SnGe7 (P-4m2) was studied in r2SCAN+SOC, where its formation energy from the elements equals 0.03 eV per atom.
Cu2AlGaSe2Te2 (No. 5) was studied in r2SCAN+D4, where its formation energy from the elements equals -0.48 eV per atom.
Nb2VMn3 (No. 123) was studied in DFT-HSE06, where its formation energy from the elements equals 0.54 eV per atom.
Mg2ZrTaN4 (No. 10) was studied in DFT-PBEsol, where its formation energy from the elements equals -1.35 eV per atom.
Within SOGGA, YMgPd6 (No. 123) is found to have a formation energy from the elements of -0.62 eV per atom.
Within DFT-PBEsol, Mg2CdZnO4 (No. 160) is found to have a formation energy from the elements of -1.96 eV per atom.
LiSiNO (R3m) was studied in DFT-PBEsol, where its formation energy from the elements equals -1.87 eV per atom.
Ag4ZrTe3S (Cm) was studied in WC (remark: doubtful: it includes the strain energy of another functional's geometry), where its formation energy from the elements equals -0.28 eV per atom.
Within SOGGA, Ba6ZrO8 (No. 225) (remark: doubtful: it includes the strain energy of another functional's geometry) is found to have a formation energy from the elements of -2.80 eV per atom.
RbLiGa2S4 (I-4) was studied in r2SCAN+D3(BJ) (remark: doubtful: it includes the strain energy of another functional's geometry), where its formation energy from the elements equals -1.16 eV per atom.
InSbTe2 (P4/mmm) was studied in PBEsol+D3(BJ) (remark: doubtful), where its formation energy from the elements equals -0.15 eV per atom.
Within SCAN, Y3Cu2Al (No. 123) (remark: doubtful: it includes the strain energy of another functional's geometry) is found to have a formation energy from the elements of -0.35 eV per atom.